{"compound": "monoclinic WMo₄S₄Se₆", "space_group": "Cm", "system": "nanosheet, 1L", "method": "N12", "remark": "doubtful: it includes the strain energy of another functional's geometry", "formation energy [eV/atom]": -0.79}
{"compound": "tetragonal HfZr₄C₄", "space_group": "I4/m", "method": "r2SCAN", "formation energy [eV/atom]": -0.99}
{"compound": "tetragonal Ba₂Cu₃BiO₆", "space_group": "P4/mmm", "method": "TM", "remark": "doubtful: it includes the strain energy of another functional's geometry", "formation energy [eV/atom]": -1.49}
{"compound": "Ga2BP3", "space_group": "Cm", "method": "LDA", "remark": "doubtful: it includes the strain energy of another functional's geometry", "formation energy [eV/atom]": -0.27}
{"compound": "rhombohedral Ba₂Pd₆GeAs", "space_group": "R-3m", "method": "HSE06", "remark": "doubtful: it includes the strain energy of another functional's geometry", "formation energy [eV/atom]": -0.84}
{"compound": "AgAu2Sn", "space_group": "Cmc21", "method": "r2SCAN", "formation energy [eV/atom]": 0.01}
{"compound": "triclinic RbSbS₂", "space_group": "P-1", "method": "r2SCAN", "formation energy [eV/atom]": -0.87}
{"compound": "orthorhombic CaAl₂Se₂Te₂", "space_group": "Cccm", "method": "mBEEF", "formation energy [eV/atom]": -1.12}
{"compound": "orthorhombic TiBi₂", "space_group": "Fddd", "method": "OFR2", "remark": "doubtful: it includes the strain energy of another functional's geometry", "formation energy [eV/atom]": -0.18}
{"compound": "thortveitite (scandium disilicate)", "space_group": "C2/m", "method": "SevenNet-l3i5 (machine-learned potential)", "formation energy [eV/atom]": -3.16}
{"compound": "trigonal BaSr₂TiAl₂O₉", "space_group": "P-3m1", "method": "MS2", "remark": "doubtful: it includes the strain energy of another functional's geometry", "formation energy [eV/atom]": -2.97}
{"compound": "YSc2N3", "space_group": "P4/nmm", "method": "MACE-MPA-0 (machine-learned potential)", "formation energy [eV/atom]": -1.83}
{"compound": "Fe7Pt6", "space_group": "R-3m", "method": "PBEsol", "formation energy [eV/atom]": -0.10}
{"compound": "rhombohedral BaTi₄S₈", "space_group": "R-3m", "method": "r2SCAN", "formation energy [eV/atom]": -1.77}
{"compound": "trigonal Cs₂Rb₂KNaAs₂", "space_group": "P3m1", "method": "PBEsol", "formation energy [eV/atom]": -0.31}
{"compound": "21R-silicon carbide", "experimental value": "SiC (phase not stated): formation enthalpy -15 kcal/mol (298 K)", "method": "r2SCAN", "formation energy [eV/atom]": -0.36}